Relaxed structures from a DFT study of Ti on Mo's site beside a vacancy of Te in free-standing monolayer 2H-MoTe2

They can include metastable forms and reference structures, such as a clean host or a free molecule. Learned potentials proposed many of the starting structures, and made any amorphous part.

A slab (Mo35Te71Ti, charge -2), relaxed in HSE06:
107
Lattice="21.0747 0 0 -10.5374 18.2512 0 0 0 20" pbc="T T F"
Te 8.769 5.064 8.147
Te 12.305 5.064 8.147
Te 7.014 8.105 8.146
Te 14.061 8.105 8.146
Te 8.779 11.165 8.147
Te 12.297 11.165 8.147
Te -7.019 14.205 8.149
Te 7.02 14.205 8.148
Te -1.762 17.234 8.15
Te 1.762 17.234 8.15
Te 3.419 2.026 8.214
Te 6.995 2.021 8.164
Te 10.537 2.022 8.161
Te 14.08 2.021 8.165
Te 17.655 2.027 8.214
Te -1.712 5.004 8.209
Te 1.712 5.004 8.209
Te 5.227 5.052 8.203
Te 15.847 5.052 8.204
Te -3.494 8.094 8.161
Te 0 8.068 8.216
Te 3.494 8.093 8.161
Te 10.537 8.112 8.153
Te -5.259 11.15 8.16
Te -1.75 11.143 8.152
Te 1.751 11.143 8.152
Te 5.26 11.15 8.161
Te -3.513 14.196 8.154
Te 0.001 14.19 8.161
Te 3.514 14.196 8.154
Te 10.538 14.238 8.203
Te -8.806 17.288 8.213
Te -5.295 17.251 8.198
Te 5.295 17.251 8.198
Te 8.806 17.289 8.214
Mo 8.77 3.041 9.936
Mo 12.305 3.041 9.936
Mo 7.028 6.088 9.941
Mo 10.537 6.072 9.928
Mo 14.047 6.089 9.941
Mo -5.26 9.112 9.939
Mo 5.261 9.112 9.939
Mo 8.769 9.13 9.929
Mo 12.306 9.13 9.929
Mo -7.018 12.172 9.937
Mo -3.494 12.168 9.939
Mo 0.001 12.155 9.942
Mo 3.495 12.168 9.939
Mo 7.019 12.172 9.937
Mo 10.537 12.159 9.938
Mo -1.758 15.21 9.94
Mo 1.759 15.21 9.94
Mo 0 18.232 9.937
Mo 3.52 0.028 10.004
Mo 17.555 0.029 10.004
Mo 5.254 3.008 9.975
Mo 15.82 3.008 9.976
Mo 0 6.03 10.009
Mo -3.466 6.104 9.978
Mo 3.465 6.104 9.978
Mo -1.772 9.137 9.957
Mo 1.772 9.137 9.957
Mo -8.724 15.199 9.968
Mo -5.264 15.187 9.952
Mo 5.265 15.187 9.952
Mo 8.724 15.199 9.968
Mo -3.491 18.247 9.952
Mo 3.492 18.247 9.952
Mo 1.81 3.103 10.102
Mo 19.263 3.103 10.102
Ti 10.538 18.199 10.089
Te 7.038 2.021 11.74
Te 10.537 2.023 11.709
Te 14.037 2.021 11.74
Te 5.261 5.069 11.72
Te 8.781 5.068 11.72
Te 12.293 5.068 11.72
Te 15.813 5.07 11.72
Te 0 8.119 11.732
Te 7.025 8.113 11.723
Te 10.537 8.112 11.702
Te 14.05 8.113 11.723
Te -5.262 11.151 11.714
Te -1.753 11.16 11.738
Te 1.754 11.16 11.739
Te 5.263 11.151 11.713
Te 8.779 11.154 11.719
Te 12.297 11.154 11.719
Te -3.503 14.188 11.732
Te 0 14.192 11.719
Te 3.504 14.188 11.732
Te 10.538 14.206 11.707
Te -5.249 17.225 11.739
Te -1.747 17.229 11.735
Te 1.747 17.229 11.735
Te 5.25 17.225 11.739
Te 0 2.034 11.801
Te 3.548 2.022 11.836
Te 17.526 2.022 11.837
Te -3.516 8.13 11.752
Te 3.516 8.13 11.752
Te -7.003 14.174 11.753
Te 7.004 14.174 11.754
Te -8.753 17.197 11.827
Te 8.753 17.197 11.827
Te -1.77 5.109 11.854
Te 1.77 5.108 11.853

A slab (Mo35Te71Ti, charge +2), relaxed in HSE06:
107
Lattice="21.0747 0 0 -10.5374 18.2512 0 0 0 20" pbc="T T F"
Te 13.936 1.929 8.128
Te 3.474 2.073 8.146
Te 1.799 5.146 8.101
Te -3.469 8.25 8.126
Te -8.789 17.277 8.108
Te 17.464 1.812 8.206
Te 10.509 2.026 8.211
Te 6.998 2.06 8.228
Te 12.38 5.042 8.221
Te 5.307 5.084 8.187
Te 8.826 5.083 8.209
Te -1.607 5.215 8.2
Te 7.072 8.114 8.207
Te 10.6 8.088 8.205
Te 14.127 8.057 8.219
Te 0.027 8.211 8.196
Te 5.282 11.141 8.19
Te 8.81 11.128 8.215
Te 12.32 11.12 8.207
Te -5.268 11.174 8.214
Te -1.751 11.226 8.207
Te 1.763 11.183 8.199
Te -7.057 14.207 8.215
Te -3.552 14.232 8.209
Te -0.04 14.213 8.198
Te 3.477 14.156 8.207
Te 7.018 14.156 8.233
Te 10.553 14.175 8.199
Te 5.139 17.141 8.172
Te 1.679 17.198 8.209
Te 8.693 17.179 8.153
Te -5.321 17.282 8.225
Te -1.805 17.251 8.2
Te 16.041 4.945 8.314
Te 3.544 8.116 8.254
Mo 6.989 0.018 10
Mo 3.459 0.118 10
Te -0.363 2.302 9.998
Mo 15.625 2.749 9.999
Mo 12.301 3.002 10
Mo 5.202 3.102 10
Mo 8.778 3.065 10
Mo 2.006 3.287 10
Mo 18.096 3.74 9.999
Mo 3.54 6.006 10
Mo 14.166 6.024 10
Mo 7.044 6.082 10
Mo 10.603 6.068 10
Mo 0.224 6.202 10
Mo -3.311 6.379 10
Mo -5.215 9.129 10
Mo 5.325 9.142 10
Mo 8.842 9.095 10
Mo 12.355 9.088 10
Mo -1.756 9.202 10
Mo 1.754 9.179 10
Mo 3.525 12.141 10
Mo 7.024 12.12 10
Mo -3.521 12.209 10
Mo 0.008 12.206 10
Mo 10.569 12.156 10
Mo 14.044 12.167 10
Mo -5.318 15.243 10
Mo -1.791 15.234 10
Mo 1.713 15.18 10
Mo 5.214 15.176 10
Mo 8.824 15.164 9.999
Mo 12.25 15.242 10
Ti 10.551 17.803 9.999
Mo 6.894 18.015 9.999
Mo -0.056 18.247 10
Mo 3.434 18.207 10
Te 16.041 4.945 11.685
Te 3.544 8.116 11.746
Te 17.464 1.812 11.793
Te 10.509 2.026 11.788
Te 6.998 2.06 11.772
Te 12.38 5.042 11.778
Te 5.308 5.084 11.812
Te 8.826 5.083 11.79
Te -1.607 5.215 11.799
Te 7.072 8.114 11.793
Te 10.6 8.088 11.794
Te 14.127 8.057 11.781
Te 0.027 8.211 11.804
Te 5.282 11.141 11.809
Te 8.81 11.128 11.784
Te 12.32 11.12 11.792
Te -5.268 11.174 11.785
Te -1.751 11.226 11.793
Te 1.763 11.183 11.801
Te -7.057 14.207 11.784
Te -3.552 14.232 11.791
Te -0.04 14.213 11.801
Te 3.477 14.156 11.792
Te 7.018 14.156 11.766
Te 10.553 14.175 11.8
Te 5.139 17.141 11.827
Te 1.679 17.199 11.79
Te 8.693 17.179 11.846
Te -5.321 17.282 11.775
Te -1.805 17.251 11.8
Te 13.936 1.929 11.871
Te 3.474 2.073 11.854
Te 1.799 5.146 11.899
Te -3.469 8.25 11.873
Te -8.789 17.277 11.891

A slab (Mo35Te71Ti, charge +1, net moment 1 μB), relaxed in HSE06:
107
Lattice="21.0747 0 0 -10.5374 18.2512 0 0 0 20" pbc="T T F"
Te 13.919 1.927 8.127
Te -3.482 8.257 8.128
Te -8.799 17.272 8.097
Te 17.437 1.817 8.203
Te 7.016 2.048 8.203
Te 10.501 2.022 8.221
Te 3.489 2.071 8.165
Te 12.368 5.043 8.218
Te 1.805 5.14 8.155
Te 5.309 5.081 8.222
Te 8.821 5.08 8.207
Te -1.635 5.227 8.199
Te 3.543 8.138 8.223
Te 7.062 8.118 8.209
Te 10.585 8.092 8.216
Te 14.114 8.063 8.22
Te 0.024 8.213 8.199
Te 5.278 11.146 8.199
Te 8.801 11.137 8.212
Te 12.309 11.129 8.208
Te -5.277 11.182 8.22
Te -1.756 11.224 8.206
Te 1.761 11.183 8.202
Te -7.057 14.214 8.214
Te -3.553 14.231 8.205
Te -0.041 14.209 8.204
Te 3.476 14.16 8.205
Te 7.015 14.164 8.23
Te 10.551 14.182 8.208
Te 5.136 17.144 8.173
Te -1.805 17.245 8.199
Te 1.677 17.194 8.206
Te 8.703 17.19 8.172
Te -5.327 17.288 8.244
Te 16.016 4.948 8.314
Mo 7.01 0.033 10
Mo 3.422 0.099 10
Te -0.463 2.294 9.997
Mo 15.602 2.752 9.999
Mo 5.259 3.041 10
Mo 12.295 3.005 10
Mo 8.763 3.06 10
Mo 1.935 3.203 10
Mo 18.067 3.746 9.999
Mo 14.147 6.027 9.999
Mo 3.545 6.095 10
Mo 7.071 6.096 10
Mo 10.598 6.059 10
Mo 0.166 6.212 10
Mo -3.342 6.384 9.999
Mo -5.227 9.134 10
Mo 5.305 9.14 10
Mo 8.823 9.111 10
Mo 12.348 9.098 10
Mo -1.764 9.204 10
Mo 1.77 9.178 10
Mo 7.024 12.132 10
Mo -3.521 12.213 10
Mo 0.002 12.199 10
Mo 3.518 12.152 10
Mo 10.559 12.155 10
Mo 14.033 12.178 10
Mo -5.313 15.23 10
Mo -1.798 15.23 10
Mo 1.716 15.181 10
Mo 5.21 15.178 10
Mo 8.808 15.167 10
Mo 12.261 15.245 10
Ti 10.585 17.873 10
Mo 6.886 18.023 9.999
Mo -0.053 18.232 10
Mo 3.422 18.207 9.999
Te 16.017 4.948 11.684
Te 17.438 1.817 11.794
Te 7.016 2.048 11.798
Te 10.502 2.022 11.779
Te 3.489 2.072 11.836
Te 12.368 5.042 11.781
Te 1.804 5.14 11.846
Te 5.309 5.081 11.778
Te 8.822 5.08 11.793
Te -1.636 5.226 11.799
Te 3.543 8.138 11.777
Te 7.062 8.118 11.792
Te 10.586 8.092 11.784
Te 14.114 8.063 11.779
Te 0.023 8.213 11.801
Te 5.278 11.146 11.801
Te 8.801 11.137 11.788
Te 12.309 11.128 11.792
Te -5.277 11.182 11.779
Te -1.757 11.224 11.793
Te 1.76 11.183 11.798
Te -7.057 14.213 11.786
Te -3.553 14.231 11.795
Te -0.041 14.209 11.796
Te 3.476 14.16 11.794
Te 7.014 14.164 11.77
Te 10.551 14.182 11.792
Te 5.136 17.145 11.826
Te -1.805 17.245 11.801
Te 1.677 17.194 11.793
Te 8.703 17.19 11.828
Te -5.326 17.288 11.757
Te 13.919 1.927 11.871
Te -3.482 8.256 11.872
Te -8.798 17.271 11.903

A slab (Mo35Te71Ti, charge +1, net moment 1 μB), relaxed in HSE06:
107
Lattice="21.0747 0 0 -10.5374 18.2512 0 0 0 20" pbc="T T F"
Te -8.674 17.153 8.065
Te 3.565 2.045 8.226
Te 1.79 5.118 8.228
Te -1.786 5.151 8.185
Te 8.685 17.166 8.173
Te 7.054 2.038 8.285
Te 10.535 2.034 8.314
Te 14.027 2.033 8.285
Te 17.523 2.015 8.262
Te 5.27 5.088 8.335
Te 8.785 5.083 8.314
Te 12.295 5.08 8.321
Te 15.81 5.089 8.321
Te -3.523 8.131 8.318
Te 3.524 8.134 8.306
Te 7.03 8.12 8.32
Te 10.537 8.111 8.325
Te 14.046 8.12 8.314
Te -5.261 11.148 8.324
Te 5.261 11.144 8.323
Te 8.778 11.143 8.316
Te 12.298 11.137 8.313
Te -1.754 11.156 8.315
Te 1.755 11.157 8.32
Te -7.01 14.163 8.294
Te -3.506 14.19 8.309
Te -0.003 14.19 8.323
Te 3.504 14.184 8.313
Te 7.01 14.164 8.308
Te 10.548 14.167 8.272
Te -5.24 17.241 8.297
Te -1.746 17.235 8.301
Te 1.742 17.234 8.311
Te 5.208 17.214 8.262
Te 0.006 8.105 8.352
Te 0.001 1.994 8.567
Ti 10.66 17.836 9.881
Mo 3.481 0.034 10.018
Mo -1.849 3.245 9.991
Mo 1.88 3.154 10.003
Mo -8.791 15.223 10.045
Mo 6.972 18.204 10.032
Mo 7.047 0.02 10.084
Mo 10.531 0.002 10.1
Mo 14.051 0.01 10.085
Mo 5.283 3.012 10.075
Mo 12.299 3.041 10.098
Mo 15.784 3.034 10.072
Mo 8.778 3.054 10.1
Mo -0.008 5.985 10.077
Mo -3.459 6.088 10.099
Mo 3.466 6.114 10.1
Mo 7.039 6.1 10.108
Mo 10.537 6.083 10.111
Mo 14.055 6.103 10.106
Mo -1.777 9.135 10.108
Mo 1.788 9.133 10.109
Mo 5.27 9.118 10.115
Mo 8.784 9.129 10.114
Mo 12.295 9.122 10.112
Mo 15.796 9.12 10.114
Mo -3.504 12.17 10.109
Mo -0.003 12.16 10.112
Mo 3.51 12.168 10.112
Mo 7.019 12.153 10.106
Mo 10.543 12.172 10.093
Mo 14.05 12.157 10.102
Mo -5.277 15.207 10.081
Mo -1.763 15.217 10.102
Mo 1.758 15.209 10.104
Mo 5.26 15.227 10.088
Mo 8.814 15.194 10.052
Te 3.491 2.032 11.844
Te 17.601 2.03 11.808
Te 0.005 8.07 11.847
Te -5.298 17.271 11.829
Te 8.796 17.289 11.802
Te 7.029 2.031 11.887
Te 10.536 2.033 11.886
Te 14.054 2.03 11.885
Te 1.744 5.042 11.897
Te -1.735 5.063 11.935
Te 5.257 5.063 11.852
Te 8.781 5.072 11.901
Te 12.3 5.069 11.891
Te 15.823 5.064 11.862
Te -3.515 8.111 11.898
Te 3.515 8.114 11.911
Te 7.03 8.115 11.907
Te 10.538 8.11 11.902
Te 14.047 8.114 11.91
Te -5.268 11.159 11.895
Te -1.757 11.154 11.906
Te 1.756 11.155 11.904
Te 5.268 11.153 11.902
Te 8.788 11.16 11.895
Te 12.292 11.156 11.894
Te -7.044 14.212 11.863
Te -3.526 14.209 11.887
Te -0.005 14.2 11.89
Te 3.519 14.202 11.891
Te 7.044 14.21 11.861
Te 10.554 14.217 11.857
Te -1.763 17.244 11.89
Te 1.757 17.245 11.882
Te 5.257 17.246 11.879
Te -8.792 17.278 11.883

A slab (Mo35Te71Ti), relaxed in HSE06:
107
Lattice="21.0747 0 0 -10.5374 18.2512 0 0 0 20" pbc="T T F"
Te 13.93 1.927 8.13
Te -3.478 8.258 8.127
Te -8.776 17.258 8.126
Te 17.46 1.83 8.204
Te 7.02 2.045 8.202
Te 10.508 2.019 8.229
Te 3.495 2.07 8.158
Te 12.372 5.045 8.219
Te 1.805 5.133 8.162
Te 5.313 5.08 8.232
Te 8.827 5.08 8.206
Te -1.634 5.234 8.195
Te 3.545 8.135 8.216
Te 7.065 8.118 8.206
Te 10.588 8.102 8.228
Te 14.117 8.07 8.217
Te 0.029 8.214 8.202
Te 5.277 11.14 8.213
Te 8.803 11.147 8.209
Te 12.315 11.14 8.203
Te -5.27 11.184 8.232
Te -1.748 11.219 8.201
Te 1.762 11.176 8.198
Te 6.985 14.144 8.194
Te -7.02 14.202 8.186
Te -3.532 14.223 8.199
Te -0.033 14.205 8.212
Te 3.473 14.154 8.201
Te 5.146 17.137 8.181
Te -1.797 17.242 8.196
Te 1.685 17.192 8.203
Te 8.703 17.167 8.157
Te 16.014 4.954 8.319
Te 10.551 14.217 8.275
Te -5.317 17.276 8.261
Mo 7.029 0.033 10
Mo 3.434 0.118 10
Te -0.469 2.289 9.999
Mo 15.613 2.754 10
Mo 5.263 3.032 10
Mo 12.304 3.009 10
Mo 8.762 3.063 10
Mo 1.935 3.188 10
Mo 18.073 3.757 10
Mo 14.145 6.039 10
Mo 3.542 6.106 10
Mo 7.084 6.101 10
Mo 10.601 6.056 10
Mo 0.159 6.215 10
Mo -3.336 6.389 10
Mo -5.222 9.128 10
Mo 5.304 9.121 10
Mo 8.811 9.124 10
Mo 12.365 9.112 10
Mo -1.761 9.207 10
Mo 1.782 9.175 10
Mo 3.503 12.15 10
Mo 7.028 12.143 10
Mo 10.564 12.13 10
Mo -7.04 12.193 10
Mo -3.497 12.213 10
Mo 0.007 12.185 10
Mo 5.214 15.136 10
Mo -5.289 15.192 10
Mo -1.792 15.229 10
Mo 1.727 15.182 10
Mo 8.684 15.165 10
Mo -8.693 15.256 10
Ti 10.525 17.864 10
Mo 6.875 18.044 10
Mo -0.048 18.22 10
Mo 3.415 18.208 10
Te 16.014 4.954 11.68
Te 10.551 14.217 11.725
Te -5.317 17.276 11.739
Te 17.46 1.83 11.796
Te 7.02 2.045 11.798
Te 10.508 2.019 11.771
Te 3.495 2.07 11.842
Te 12.373 5.045 11.781
Te 1.805 5.133 11.837
Te 5.313 5.08 11.768
Te 8.827 5.08 11.794
Te -1.634 5.234 11.804
Te 3.545 8.135 11.784
Te 7.065 8.118 11.794
Te 10.588 8.102 11.771
Te 14.117 8.07 11.783
Te 0.029 8.214 11.797
Te 5.277 11.14 11.787
Te 8.803 11.147 11.791
Te 12.315 11.14 11.797
Te -5.269 11.184 11.769
Te -1.748 11.218 11.798
Te 1.762 11.176 11.802
Te 6.985 14.144 11.806
Te -7.02 14.202 11.815
Te -3.532 14.223 11.802
Te -0.033 14.205 11.788
Te 3.473 14.154 11.799
Te 5.146 17.137 11.819
Te -1.797 17.242 11.804
Te 1.685 17.192 11.796
Te 8.702 17.167 11.843
Te 13.93 1.927 11.869
Te -3.478 8.258 11.872
Te -8.777 17.259 11.874

A slab (Mo35Te71Ti, charge -1, net moment 1 μB), relaxed in HSE06:
107
Lattice="21.0747 0 0 -10.5374 18.2512 0 0 0 20" pbc="T T F"
Te 3.57 1.997 8.107
Te 17.501 1.997 8.107
Te -1.763 5.092 8.101
Te 1.76 5.091 8.102
Te -6.976 14.175 8.149
Te 6.973 14.175 8.149
Te -8.709 17.245 8.099
Te 8.707 17.245 8.1
Te 7.066 2.021 8.17
Te 14.006 2.021 8.17
Te 8.78 5.082 8.187
Te 12.292 5.082 8.187
Te -3.515 8.145 8.161
Te 3.512 8.144 8.161
Te 7.025 8.12 8.187
Te 14.047 8.12 8.187
Te -1.748 11.154 8.178
Te 1.745 11.153 8.178
Te 8.782 11.178 8.188
Te 12.29 11.178 8.188
Te -3.491 14.187 8.182
Te 3.488 14.187 8.182
Te -1.742 17.225 8.178
Te 1.739 17.225 8.178
Te 10.536 2.027 8.271
Te 5.232 5.061 8.335
Te 15.841 5.061 8.335
Te -0.002 8.067 8.329
Te 10.536 8.13 8.27
Te -5.261 11.155 8.273
Te 5.258 11.155 8.273
Te -0.002 14.187 8.262
Te -5.249 17.238 8.308
Te 5.245 17.238 8.307
Te 10.536 14.286 8.355
Mo 7.134 0.041 10
Mo 13.938 0.041 10
Mo 3.458 0.095 10
Mo 17.612 0.093 10
Te -0.002 1.949 10.001
Mo 5.301 2.884 10
Mo 15.771 2.884 10
Mo 8.733 3.082 10
Mo 12.338 3.082 10
Mo 2.196 3.284 10
Mo 18.875 3.286 10
Mo -0.001 5.88 10
Mo 10.536 6.036 10
Mo 7.089 6.132 10
Mo 13.983 6.132 10
Mo -3.367 6.196 10
Mo 3.364 6.196 10
Mo 5.26 9.061 10
Mo 15.812 9.061 10
Mo -1.846 9.175 10
Mo 1.842 9.175 10
Mo 8.723 9.175 10
Mo 12.348 9.175 10
Mo -0.002 12.101 10
Mo 10.536 12.121 10
Mo -3.438 12.197 10
Mo 3.435 12.197 10
Mo 7.064 12.21 10
Mo 14.008 12.21 10
Mo -5.248 15.103 10
Mo 5.245 15.103 10
Mo -1.798 15.234 10
Mo 1.794 15.234 10
Mo -8.563 15.268 10
Mo 8.56 15.268 10
Ti 10.537 17.526 10
Mo -0.002 18.176 10
Te 10.536 14.286 11.645
Te 10.536 2.027 11.729
Te 5.231 5.061 11.665
Te 15.841 5.061 11.665
Te -0.002 8.067 11.671
Te 10.536 8.13 11.731
Te -5.261 11.155 11.727
Te 5.258 11.155 11.727
Te -0.002 14.187 11.738
Te -5.249 17.238 11.692
Te 5.245 17.238 11.693
Te 7.066 2.021 11.831
Te 14.006 2.021 11.831
Te 8.78 5.082 11.814
Te 12.292 5.082 11.814
Te -3.515 8.145 11.839
Te 3.512 8.144 11.839
Te 7.025 8.12 11.814
Te 14.047 8.12 11.814
Te -1.748 11.153 11.822
Te 1.745 11.153 11.822
Te 8.782 11.178 11.812
Te 12.29 11.178 11.812
Te -3.491 14.187 11.819
Te 3.488 14.187 11.818
Te -1.742 17.225 11.823
Te 1.739 17.225 11.822
Te 3.57 1.997 11.893
Te 17.501 1.996 11.893
Te -1.762 5.092 11.899
Te 1.76 5.091 11.899
Te -6.976 14.175 11.851
Te 6.973 14.175 11.851
Te -8.709 17.245 11.901
Te 8.707 17.246 11.9

A slab (Mo35Te71Ti, charge -2, net moment 2 μB), relaxed in HSE06:
107
Lattice="21.0747 0 0 -10.5374 18.2512 0 0 0 20" pbc="T T F"
Te 13.923 1.926 8.131
Te 3.513 2.036 8.137
Te 1.784 5.186 8.131
Te -3.486 8.251 8.13
Te -8.796 17.255 8.145
Te 17.46 1.832 8.204
Te 7.031 2.023 8.182
Te 10.501 2.014 8.235
Te 12.359 5.041 8.219
Te 8.803 5.072 8.206
Te -1.62 5.214 8.216
Te 7.038 8.11 8.206
Te 10.567 8.096 8.236
Te 14.105 8.066 8.219
Te 0.017 8.246 8.202
Te 3.524 8.171 8.203
Te 8.785 11.147 8.211
Te 12.302 11.137 8.207
Te -5.276 11.183 8.237
Te -1.759 11.228 8.201
Te 1.752 11.202 8.192
Te 5.263 11.153 8.219
Te -7.03 14.2 8.186
Te -3.537 14.224 8.195
Te -0.038 14.211 8.214
Te 3.467 14.169 8.199
Te 6.976 14.155 8.192
Te 5.139 17.144 8.178
Te -1.791 17.234 8.191
Te 1.682 17.194 8.198
Te 8.702 17.176 8.166
Te 16.007 4.952 8.324
Te 5.259 5.056 8.282
Te 10.537 14.213 8.269
Te -5.31 17.268 8.27
Mo 7.058 0.029 9.999
Mo 3.438 0.087 10
Te -0.437 2.277 9.996
Mo 15.606 2.75 9.999
Mo 5.29 2.939 10
Mo 12.297 3.007 9.999
Mo 8.748 3.052 9.999
Mo 2.063 3.283 10.001
Mo 18.067 3.747 9.998
Mo 10.584 6.043 9.999
Mo 14.13 6.035 9.999
Mo 7.076 6.101 9.999
Mo 3.478 6.18 10
Mo 0.139 6.268 10
Mo -3.347 6.383 9.999
Mo -5.235 9.124 9.999
Mo 5.287 9.132 9.999
Mo 8.785 9.123 9.999
Mo 12.351 9.108 9.999
Mo -1.785 9.228 10
Mo 1.779 9.224 10
Mo 10.548 12.128 9.999
Mo -3.502 12.221 9.999
Mo -0.001 12.196 9.999
Mo 3.487 12.174 9.999
Mo 7.016 12.156 9.999
Mo 14.025 12.191 9.999
Mo 5.204 15.146 9.999
Mo -8.709 15.233 9.999
Mo -5.29 15.177 9.999
Mo -1.798 15.23 9.999
Mo 1.723 15.192 9.999
Mo 8.675 15.157 9.999
Mo 6.859 18.046 9.999
Ti 10.498 17.95 9.998
Mo -0.046 18.207 9.999
Mo 3.403 18.207 9.999
Te 16.007 4.952 11.674
Te 5.26 5.056 11.717
Te 10.537 14.213 11.729
Te -5.31 17.268 11.729
Te 17.461 1.832 11.793
Te 7.032 2.023 11.816
Te 10.501 2.014 11.763
Te 12.359 5.041 11.779
Te 8.803 5.072 11.792
Te -1.62 5.213 11.783
Te 7.038 8.111 11.792
Te 10.566 8.096 11.762
Te 14.105 8.066 11.78
Te 0.017 8.247 11.797
Te 3.525 8.171 11.796
Te 8.785 11.147 11.787
Te 12.301 11.137 11.792
Te -5.277 11.183 11.762
Te -1.759 11.228 11.798
Te 1.752 11.202 11.807
Te 5.263 11.153 11.779
Te -7.03 14.2 11.813
Te -3.537 14.224 11.804
Te -0.038 14.212 11.785
Te 3.467 14.169 11.8
Te 6.976 14.155 11.806
Te 5.139 17.144 11.82
Te -1.791 17.234 11.808
Te 1.682 17.194 11.8
Te 8.702 17.176 11.831
Te 13.923 1.927 11.867
Te 3.514 2.036 11.864
Te 1.785 5.187 11.87
Te -3.486 8.25 11.869
Te -8.796 17.256 11.853

A slab (Mo35Te71Ti, charge +2), relaxed in rev-vdW-DF2:
107
Lattice="21.2289 0 0 -10.6145 18.3848 0 0 0 20" pbc="T T F"
Te 14.039 1.949 8.1
Te 3.492 2.087 8.125
Te 1.796 5.176 8.087
Te -3.505 8.31 8.1
Te 8.767 17.318 8.119
Te -8.873 17.413 8.089
Te 17.605 1.837 8.177
Te 10.582 2.043 8.193
Te 7.049 2.074 8.193
Te 5.33 5.121 8.186
Te 8.88 5.119 8.185
Te 12.459 5.079 8.195
Te -1.636 5.246 8.162
Te 10.665 8.147 8.187
Te 14.22 8.121 8.195
Te 3.563 8.182 8.214
Te 7.111 8.175 8.183
Te 0.015 8.266 8.175
Te 5.315 11.226 8.171
Te 8.866 11.212 8.19
Te 12.399 11.204 8.183
Te -5.317 11.26 8.193
Te -1.773 11.308 8.182
Te 1.769 11.259 8.182
Te -7.122 14.316 8.196
Te -3.586 14.337 8.184
Te -0.045 14.317 8.178
Te 3.501 14.265 8.183
Te 7.07 14.267 8.212
Te 10.62 14.28 8.173
Te 1.691 17.327 8.185
Te 5.184 17.277 8.158
Te -5.369 17.413 8.208
Te -1.824 17.38 8.179
Te 16.139 4.988 8.302
Mo 7.037 0.031 10
Mo 3.456 0.109 10
Te -0.386 2.305 10
Mo 15.736 2.766 9.999
Mo 12.393 3.026 9.999
Mo 5.25 3.092 10
Mo 8.829 3.085 10
Mo 2.001 3.292 10
Mo 18.22 3.775 9.999
Mo 3.537 6.091 10
Mo 7.097 6.133 10
Mo 10.671 6.107 10
Mo 14.252 6.073 9.999
Mo 0.189 6.241 10
Mo -3.341 6.431 10
Mo -5.259 9.197 9.999
Mo 1.771 9.229 10
Mo 5.345 9.206 10
Mo 8.892 9.168 10
Mo 12.437 9.16 9.999
Mo -1.78 9.27 10
Mo 3.545 12.236 10
Mo 7.076 12.213 10
Mo 10.637 12.247 9.999
Mo -3.554 12.299 10
Mo -0.003 12.291 10
Mo 14.134 12.258 9.999
Mo -1.813 15.345 9.999
Mo 1.727 15.294 9.999
Mo 5.253 15.288 9.999
Mo 8.89 15.292 10
Mo -5.362 15.354 10
Mo 12.319 15.363 10
Ti 10.607 17.946 10
Mo 6.969 18.161 9.999
Mo -0.056 18.379 9.999
Mo 3.456 18.35 9.999
Te 16.139 4.988 11.697
Te 17.605 1.837 11.821
Te 10.582 2.043 11.806
Te 7.049 2.073 11.806
Te 5.331 5.121 11.814
Te 8.88 5.119 11.814
Te 12.459 5.079 11.804
Te -1.636 5.245 11.837
Te 10.665 8.148 11.812
Te 14.22 8.121 11.804
Te 3.563 8.182 11.786
Te 7.111 8.175 11.816
Te 0.015 8.266 11.824
Te 5.315 11.227 11.828
Te 8.866 11.212 11.809
Te 12.399 11.204 11.816
Te -5.317 11.26 11.806
Te -1.773 11.308 11.818
Te 1.769 11.26 11.818
Te -7.122 14.316 11.803
Te -3.586 14.337 11.815
Te -0.045 14.317 11.821
Te 3.501 14.265 11.816
Te 7.07 14.267 11.787
Te 10.62 14.28 11.826
Te 1.691 17.327 11.814
Te 5.184 17.278 11.841
Te -5.369 17.413 11.791
Te -1.824 17.38 11.82
Te 14.039 1.949 11.899
Te 3.492 2.087 11.875
Te 1.796 5.176 11.913
Te -3.505 8.31 11.899
Te 8.767 17.318 11.88
Te -8.873 17.412 11.91
